Relaxed structures from a DFT study of Cd on Zn's site at the perfect screw dislocation in ZnTe (F-43m)

They can include metastable forms and reference structures, such as a clean host or a free molecule. Learned potentials proposed many of the starting structures, and made any amorphous part.

The host after the guest has left (288 Te and 288 Zn atoms), relaxed in r2SCAN:
576
Lattice="22.9788 -21.1906 2.1604 22.2197 21.1906 -2.162 0 0 17.2967" pbc="T T T"
Zn 32.448 11.053 -1.028
Te 14.891 10.087 -0.864
Te 29.929 10.223 -0.793
Zn 14.908 7.438 -0.745
Zn 17.391 10.969 -0.689
Te 17.387 13.613 -0.689
Zn 27.392 14.601 -0.667
Te 19.93 6.58 -0.553
Te 27.434 6.681 -0.574
Te 22.41 10.143 -0.595
Zn 24.901 11.054 -0.623
Te 24.897 13.702 -0.578
Zn 19.875 14.518 -0.571
Zn 22.416 7.496 -0.518
Zn 19.956 3.933 -0.361
Zn 27.44 4.043 -0.389
Te 19.854 17.164 -0.431
Zn 22.332 18.082 -0.388
Te 24.977 3.108 -0.294
Te 22.241 20.726 -0.108
Te 22.621 -0.465 0.07
Zn 17.654 0.378 0.068
Zn 25.076 0.473 0.058
Te 15.211 -0.553 0.16
Te 30.023 -0.412 0.16
Te 6.109 3.156 0.338
Zn 22.711 -3.108 0.35
Te 27.75 -3.937 0.464
Zn 38.774 3.873 0.476
Zn 15.232 -3.17 0.563
Zn 30.263 -3.082 0.582
Zn 8.558 4.103 0.642
Te 36.289 2.947 0.703
Te 8.596 6.725 0.769
Te 32.823 -7.489 0.877
Zn 12.746 -6.667 0.963
Te 12.742 -4.036 0.97
Zn 33.727 7.498 0.987
Te 11.115 10.147 1.035
Zn 11.128 7.498 1.137
Te 33.715 10.147 1.09
Te 10.224 -7.488 1.246
Zn 35.346 -6.667 1.161
Te 35.342 -4.036 1.154
Zn 13.632 10.983 1.265
Te 13.69 2.947 1.421
Te 31.195 6.725 1.356
Zn 28.664 11.096 1.394
Zn 7.663 -3.082 1.542
Zn 31.157 4.103 1.483
Te 16.163 6.535 1.457
Te 18.652 10.093 1.491
Te 26.169 10.194 1.53
Te 28.668 13.743 1.466
Zn 16.125 14.489 1.461
Zn 37.831 -3.171 1.56
Zn 16.175 3.873 1.648
Zn 18.656 7.443 1.584
Zn 26.168 7.549 1.59
Zn 21.143 11.003 1.563
Te 21.139 13.652 1.589
Zn 23.627 14.562 1.599
Te 5.151 -3.937 1.66
Te 23.685 6.632 1.656
Te 23.602 17.21 1.75
Te 21.238 3.059 1.839
Te 28.708 3.157 1.787
Zn 23.709 3.988 1.844
Te 37.81 -0.554 1.965
Te 7.424 -0.412 1.964
Zn 40.253 0.377 2.055
Zn 2.477 0.473 2.066
Zn 13.82 0.317 2.219
Zn 21.366 0.424 2.201
Te 18.912 -0.51 2.255
Te 26.332 -0.425 2.259
Zn 28.768 0.542 2.265
Te 21.617 -18.131 2.447
Zn 24.088 -17.202 2.442
Zn 9.686 0.696 2.444
Te 23.981 -3.98 2.537
Zn 18.969 -3.151 2.544
Zn 4.841 4.043 2.514
Te 24.064 -14.558 2.63
Zn 26.466 -3.071 2.585
Te 40.081 3.003 2.573
Zn 19.035 -13.748 2.702
Zn 26.548 -13.642 2.696
Zn 21.522 -10.188 2.724
Te 21.518 -7.539 2.698
Zn 24.007 -6.629 2.688
Te 16.494 -4.063 2.716
Te 16.543 -14.655 2.829
Te 19.031 -11.097 2.796
Te 26.549 -10.996 2.756
Te 29.048 -7.448 2.82
Zn 16.505 -6.701 2.825
Te 31.572 -3.919 2.817
Te 9.869 3.256 2.834
Zn 29.044 -10.095 2.892
Zn 14.012 -10.207 3.022
Zn 31.561 -6.576 2.992
Te 34.243 -0.497 3.005
Zn 35.041 3.93 2.979
Te 14.005 -7.565 3.089
Te 34.993 6.583 3.093
Zn 11.502 -3.087 3.164
Zn 34.102 -3.088 3.284
Zn 32.448 11.053 3.296
Te 36.604 -7.566 3.359
Te 11.643 -0.496 3.442
Te 12.394 6.583 3.356
Zn 8.962 -6.576 3.456
Zn 12.442 3.93 3.469
Zn 29.92 7.585 3.543
Te 14.891 10.087 3.46
Te 29.929 10.223 3.531
Te 8.972 -3.919 3.631
Te 32.468 3.256 3.615
Zn 14.908 7.438 3.579
Zn 17.391 10.969 3.635
Te 17.387 13.613 3.635
Te 39.093 -4.064 3.731
Te 22.41 10.143 3.729
Zn 24.901 11.054 3.701
Te 24.897 13.702 3.746
Zn 27.392 14.601 3.657
Te 19.93 6.58 3.771
Te 27.435 6.681 3.75
Zn 22.416 7.496 3.806
Zn 19.875 14.519 3.753
Zn 41.568 -3.151 3.903
Zn 3.867 -3.071 3.863
Te 17.482 3.004 3.875
Zn 27.44 4.043 3.935
Te 19.854 17.164 3.893
Zn 22.331 18.082 3.936
Zn 32.285 0.695 4.004
Te 24.977 3.108 4.03
Zn 19.956 3.933 3.963
Te 41.511 -0.51 4.192
Te 3.732 -0.425 4.19
Zn 36.419 0.317 4.228
Zn 43.965 0.424 4.246
Zn 6.168 0.542 4.183
Te 22.242 20.726 4.217
Te 22.621 -0.465 4.394
Zn 17.654 0.378 4.392
Zn 25.076 0.473 4.382
Te 15.211 -0.553 4.484
Te 30.023 -0.412 4.484
Te 25.356 -18.083 4.579
Zn 20.336 -17.258 4.647
Te 20.234 -4.026 4.718
Zn 22.711 -3.108 4.675
Te 6.109 3.156 4.662
Te 20.309 -14.611 4.839
Zn 22.795 -13.695 4.804
Te 27.75 -3.937 4.788
Zn 38.774 3.873 4.8
Te 27.814 -14.509 4.86
Te 22.79 -11.047 4.881
Zn 25.28 -10.137 4.91
Te 25.277 -7.489 4.865
Zn 20.255 -6.672 4.858
Zn 15.232 -3.17 4.887
Zn 30.263 -3.082 4.906
Zn 15.288 -13.752 5.031
Zn 17.771 -10.222 4.976
Te 17.766 -7.577 4.976
Zn 27.772 -6.59 4.953
Te 36.289 2.948 5.028
Zn 8.558 4.103 4.966
Zn 30.3 -13.605 5.066
Te 30.308 -10.968 5.079
Te 8.596 6.725 5.093
Te 15.27 -11.103 5.151
Te 32.823 -7.488 5.201
Zn 32.827 -10.138 5.313
Zn 12.746 -6.667 5.287
Te 12.742 -4.036 5.294
Zn 33.727 7.498 5.311
Te 11.115 10.147 5.359
Te 33.715 10.147 5.415
Zn 35.345 -6.667 5.485
Te 35.341 -4.036 5.478
Zn 11.128 7.498 5.461
Te 10.224 -7.489 5.571
Zn 13.632 10.984 5.589
Te 13.69 2.947 5.745
Te 31.195 6.724 5.68
Zn 28.664 11.096 5.718
Zn 31.158 4.102 5.807
Te 16.163 6.535 5.782
Te 18.652 10.093 5.815
Te 28.668 13.743 5.79
Zn 16.125 14.489 5.785
Zn 37.831 -3.17 5.884
Zn 7.663 -3.082 5.866
Zn 18.656 7.443 5.908
Zn 26.168 7.549 5.914
Te 26.169 10.194 5.854
Zn 21.143 11.003 5.887
Te 21.139 13.652 5.913
Zn 23.627 14.562 5.923
Te 5.151 -3.937 5.984
Zn 16.175 3.873 5.972
Te 23.685 6.632 5.981
Te 28.708 3.157 6.111
Te 23.602 17.21 6.074
Te 21.238 3.059 6.163
Zn 23.709 3.988 6.168
Te 37.809 -0.553 6.288
Te 7.424 -0.412 6.289
Zn 40.253 0.377 6.379
Zn 2.477 0.473 6.391
Zn 13.82 0.317 6.543
Zn 21.366 0.425 6.526
Te 18.912 -0.51 6.579
Te 26.331 -0.425 6.583
Zn 28.768 0.542 6.59
Te 21.617 -18.131 6.771
Zn 24.088 -17.202 6.766
Zn 9.686 0.696 6.768
Zn 4.841 4.043 6.838
Te 23.981 -3.98 6.861
Zn 18.969 -3.151 6.868
Zn 26.466 -3.071 6.909
Te 40.081 3.003 6.898
Te 24.064 -14.559 6.954
Zn 19.036 -13.748 7.026
Zn 26.548 -13.642 7.02
Zn 21.522 -10.188 7.048
Te 21.518 -7.539 7.022
Zn 24.007 -6.629 7.012
Te 16.494 -4.063 7.041
Te 19.031 -11.097 7.12
Te 26.549 -10.996 7.08
Te 29.048 -7.448 7.144
Zn 16.505 -6.701 7.15
Te 31.571 -3.919 7.142
Te 16.543 -14.655 7.153
Zn 29.044 -10.095 7.216
Te 9.869 3.256 7.158
Zn 14.012 -10.207 7.346
Zn 31.561 -6.576 7.316
Te 34.243 -0.497 7.33
Zn 35.041 3.931 7.303
Te 14.005 -7.565 7.413
Te 34.993 6.583 7.417
Zn 11.502 -3.088 7.488
Zn 34.101 -3.088 7.608
Zn 32.448 11.053 7.621
Te 36.604 -7.565 7.683
Te 12.394 6.583 7.68
Zn 8.962 -6.576 7.78
Te 11.643 -0.496 7.766
Zn 12.442 3.93 7.793
Te 14.891 10.087 7.784
Te 32.468 3.256 7.939
Zn 14.908 7.438 7.903
Zn 29.92 7.585 7.867
Te 29.929 10.223 7.855
Te 8.972 -3.919 7.955
Zn 17.391 10.969 7.959
Zn 24.901 11.054 8.025
Te 17.387 13.613 7.959
Zn 27.392 14.601 7.981
Te 39.093 -4.063 8.055
Te 19.93 6.58 8.095
Te 27.434 6.681 8.074
Zn 22.416 7.496 8.13
Te 22.41 10.143 8.053
Te 24.897 13.702 8.07
Zn 19.875 14.519 8.077
Zn 41.568 -3.151 8.227
Zn 3.867 -3.071 8.187
Te 17.482 3.003 8.199
Te 19.854 17.164 8.217
Zn 32.286 0.695 8.33
Zn 19.956 3.933 8.288
Zn 27.44 4.043 8.26
Zn 22.331 18.083 8.26
Te 24.977 3.108 8.355
Te 41.511 -0.51 8.516
Te 3.732 -0.425 8.514
Zn 6.168 0.542 8.508
Te 22.241 20.726 8.541
Zn 36.419 0.318 8.552
Zn 43.964 0.424 8.57
Te 22.621 -0.465 8.719
Zn 17.654 0.378 8.716
Zn 25.076 0.473 8.706
Te 15.211 -0.553 8.808
Te 30.023 -0.412 8.809
Te 25.356 -18.083 8.904
Zn 20.336 -17.258 8.971
Te 20.234 -4.026 9.042
Zn 22.711 -3.108 8.999
Te 6.109 3.156 8.986
Zn 22.795 -13.695 9.128
Te 27.75 -3.937 9.113
Zn 38.774 3.873 9.124
Te 20.309 -14.61 9.163
Te 27.814 -14.509 9.184
Te 22.79 -11.047 9.205
Zn 25.28 -10.137 9.234
Te 25.277 -7.489 9.189
Zn 20.255 -6.672 9.182
Zn 15.232 -3.17 9.211
Zn 30.262 -3.082 9.231
Zn 17.771 -10.222 9.3
Te 17.766 -7.577 9.3
Zn 27.772 -6.59 9.278
Zn 8.558 4.103 9.29
Zn 15.288 -13.752 9.355
Zn 30.3 -13.605 9.39
Te 30.308 -10.968 9.403
Te 36.289 2.948 9.352
Te 8.596 6.725 9.417
Te 15.27 -11.103 9.475
Te 32.823 -7.489 9.525
Zn 32.827 -10.138 9.637
Zn 12.746 -6.667 9.611
Te 12.742 -4.036 9.618
Zn 33.727 7.498 9.636
Te 11.115 10.147 9.683
Te 33.715 10.147 9.739
Zn 35.345 -6.666 9.81
Te 35.341 -4.035 9.802
Zn 11.128 7.498 9.785
Te 10.224 -7.488 9.895
Zn 13.632 10.984 9.913
Te 31.195 6.725 10.004
Zn 28.664 11.096 10.042
Te 13.69 2.947 10.069
Zn 31.157 4.103 10.131
Te 16.163 6.535 10.106
Te 18.652 10.093 10.139
Te 28.668 13.743 10.114
Zn 16.125 14.489 10.11
Zn 37.831 -3.17 10.208
Zn 7.663 -3.082 10.19
Zn 18.656 7.443 10.232
Zn 26.168 7.549 10.238
Te 26.169 10.194 10.178
Zn 21.142 11.003 10.211
Te 21.139 13.652 10.237
Zn 23.627 14.562 10.247
Te 5.151 -3.937 10.308
Zn 16.175 3.873 10.296
Te 23.685 6.632 10.305
Te 28.708 3.157 10.436
Te 23.602 17.21 10.398
Te 21.238 3.059 10.487
Zn 23.709 3.988 10.492
Te 37.81 -0.553 10.612
Te 7.424 -0.412 10.613
Zn 40.253 0.378 10.704
Zn 2.476 0.473 10.715
Zn 21.366 0.425 10.85
Te 18.912 -0.51 10.904
Te 26.331 -0.425 10.907
Zn 13.82 0.317 10.867
Zn 28.767 0.542 10.914
Te 21.617 -18.131 11.095
Zn 24.088 -17.203 11.09
Zn 9.686 0.696 11.092
Te 23.981 -3.98 11.185
Zn 18.969 -3.151 11.192
Zn 26.466 -3.071 11.234
Te 40.081 3.004 11.222
Zn 4.841 4.043 11.162
Te 24.064 -14.558 11.278
Zn 26.548 -13.642 11.344
Te 21.518 -7.539 11.346
Zn 24.007 -6.629 11.336
Zn 19.036 -13.748 11.351
Te 19.031 -11.097 11.444
Te 26.549 -10.996 11.404
Zn 21.522 -10.188 11.372
Te 16.494 -4.063 11.365
Te 16.543 -14.655 11.477
Zn 29.044 -10.095 11.54
Te 29.048 -7.448 11.469
Zn 16.505 -6.701 11.474
Te 31.571 -3.919 11.466
Te 9.869 3.256 11.482
Zn 31.561 -6.577 11.641
Zn 35.041 3.931 11.628
Zn 14.012 -10.207 11.67
Te 14.005 -7.565 11.737
Te 34.242 -0.497 11.657
Te 34.993 6.583 11.741
Zn 11.502 -3.088 11.812
Zn 34.1 -3.088 11.933
Zn 32.448 11.053 11.945
Te 36.604 -7.566 12.007
Te 12.394 6.583 12.004
Zn 8.962 -6.576 12.104
Te 11.643 -0.496 12.09
Zn 12.442 3.93 12.117
Te 14.891 10.087 12.108
Zn 14.908 7.438 12.228
Zn 29.92 7.585 12.192
Te 29.929 10.223 12.179
Te 8.972 -3.919 12.279
Te 32.468 3.256 12.263
Zn 17.391 10.969 12.283
Zn 24.901 11.054 12.349
Te 17.387 13.613 12.283
Zn 27.392 14.601 12.305
Te 39.093 -4.063 12.379
Te 19.93 6.58 12.42
Te 27.434 6.682 12.399
Te 22.41 10.143 12.378
Te 24.897 13.702 12.394
Zn 19.875 14.519 12.401
Zn 3.867 -3.071 12.511
Te 17.482 3.003 12.523
Zn 22.416 7.496 12.455
Te 19.854 17.164 12.541
Zn 41.568 -3.151 12.552
Zn 19.956 3.933 12.612
Zn 27.44 4.043 12.583
Zn 22.331 18.082 12.585
Zn 32.285 0.696 12.653
Te 24.976 3.108 12.679
Te 41.511 -0.51 12.841
Te 3.732 -0.425 12.838
Zn 6.168 0.542 12.832
Zn 36.421 0.317 12.877
Zn 43.965 0.424 12.894
Te 22.241 20.726 12.865
Te 22.621 -0.465 13.043
Zn 17.654 0.378 13.041
Zn 25.076 0.473 13.031
Te 15.211 -0.553 13.132
Te 30.023 -0.412 13.133
Te 25.356 -18.083 13.228
Zn 20.336 -17.257 13.295
Zn 22.711 -3.108 13.323
Te 6.109 3.156 13.31
Te 20.234 -4.026 13.367
Te 27.749 -3.937 13.437
Zn 38.774 3.873 13.448
Te 20.31 -14.61 13.488
Te 27.814 -14.509 13.508
Zn 22.795 -13.695 13.452
Te 22.79 -11.047 13.53
Te 25.277 -7.489 13.513
Zn 20.255 -6.672 13.506
Zn 15.232 -3.17 13.535
Zn 17.771 -10.222 13.624
Zn 25.28 -10.137 13.558
Te 17.766 -7.577 13.624
Zn 27.772 -6.59 13.602
Zn 30.262 -3.082 13.555
Zn 8.558 4.103 13.614
Zn 15.288 -13.752 13.68
Zn 30.3 -13.605 13.714
Te 30.308 -10.968 13.727
Te 36.289 2.947 13.676
Te 8.596 6.725 13.741
Te 15.27 -11.103 13.799
Te 32.823 -7.489 13.85
Zn 12.746 -6.667 13.935
Te 12.742 -4.036 13.942
Zn 32.827 -10.138 13.961
Zn 33.727 7.498 13.96
Te 11.115 10.147 14.007
Zn 35.346 -6.667 14.134
Te 35.341 -4.036 14.126
Zn 11.128 7.498 14.109
Te 33.715 10.147 14.063
Te 10.224 -7.488 14.219
Zn 13.632 10.983 14.238
Te 31.195 6.725 14.329
Te 13.69 2.947 14.393
Te 16.163 6.535 14.43
Zn 28.664 11.096 14.366
Te 28.668 13.743 14.438
Zn 16.125 14.489 14.434
Zn 37.831 -3.17 14.533
Zn 7.663 -3.082 14.514
Zn 31.157 4.103 14.455
Te 18.652 10.093 14.463
Te 26.169 10.194 14.503
Zn 21.143 11.003 14.535
Te 5.151 -3.937 14.632
Zn 16.175 3.873 14.62
Te 23.685 6.632 14.629
Zn 18.656 7.443 14.557
Zn 26.168 7.549 14.562
Te 21.139 13.652 14.561
Zn 23.627 14.562 14.571
Te 23.602 17.21 14.722
Te 21.238 3.059 14.811
Te 28.708 3.156 14.76
Zn 23.709 3.988 14.817
Te 37.81 -0.554 14.937
Te 7.424 -0.412 14.937
Zn 40.253 0.377 15.028
Zn 2.477 0.473 15.039
Te 18.912 -0.51 15.228
Te 26.331 -0.425 15.231
Zn 13.82 0.317 15.192
Zn 21.366 0.424 15.174
Zn 28.768 0.542 15.238
Te 21.617 -18.132 15.42
Zn 24.088 -17.202 15.414
Zn 9.686 0.696 15.417
Te 23.981 -3.98 15.51
Zn 18.969 -3.151 15.516
Te 40.081 3.003 15.546
Zn 4.841 4.043 15.486
Te 24.064 -14.558 15.602
Zn 26.466 -3.071 15.558
Zn 19.036 -13.748 15.675
Zn 26.548 -13.642 15.669
Te 26.549 -10.996 15.729
Zn 21.522 -10.188 15.696
Te 21.518 -7.539 15.67
Zn 24.007 -6.629 15.66
Te 16.494 -4.063 15.689
Te 16.543 -14.655 15.802
Te 19.031 -11.097 15.768
Te 29.048 -7.448 15.793
Zn 16.505 -6.701 15.798
Te 31.571 -3.919 15.79
Te 9.869 3.256 15.806
Zn 29.044 -10.095 15.864
Zn 14.012 -10.207 15.995
Zn 31.561 -6.576 15.965
Te 34.243 -0.497 15.979
Zn 35.041 3.93 15.952
Te 14.005 -7.565 16.062
Zn 11.502 -3.087 16.136
Te 34.993 6.582 16.065
Te 36.604 -7.566 16.331
Zn 34.101 -3.088 16.257
Te 12.394 6.583 16.328
Zn 8.962 -6.576 16.428
Te 11.643 -0.496 16.414
Zn 12.442 3.93 16.442
Zn 29.92 7.585 16.516
Te 8.972 -3.919 16.603
Te 32.468 3.256 16.587
Te 39.093 -4.063 16.703
Zn 3.867 -3.071 16.835
Te 17.482 3.004 16.847
Zn 41.569 -3.151 16.876
Zn 32.285 0.695 16.976
Te 41.511 -0.51 17.165
Te 3.732 -0.425 17.163
Zn 36.42 0.317 17.201
Zn 43.965 0.424 17.218
Zn 6.168 0.542 17.156
Te 25.356 -18.083 17.552
Zn 20.336 -17.258 17.619
Te 20.234 -4.026 17.691
Te 20.309 -14.611 17.812
Te 27.814 -14.509 17.832
Zn 22.795 -13.695 17.776
Te 25.277 -7.489 17.837
Zn 20.255 -6.672 17.83
Te 22.79 -11.047 17.854
Zn 17.771 -10.222 17.948
Zn 25.28 -10.137 17.882
Te 17.766 -7.577 17.948
Zn 27.772 -6.59 17.926
Zn 15.288 -13.752 18.004
Zn 30.3 -13.605 18.039
Te 15.27 -11.103 18.123
Te 30.308 -10.968 18.051
Zn 32.827 -10.138 18.285
